{"formula": "RuAl(110) (clean surface)", "case": "Si atom (bonded to O and 3 C) of intact adsorbed SiMe3(OMe), surface coverage 1.00 nm⁻²", "xc": "r2SCAN ΔSCF on r2SCAN+rVV10 geometries", "remark": "not checked against measurements; at best metastable, as a reacted form is lower", "initial-state part of the Si 2p3/2 shift (relative to Si bonded to O and 3 C in gaseous SiMe3(OMe), after adding the adsorbate-free surface's work function) [eV]": 1.62}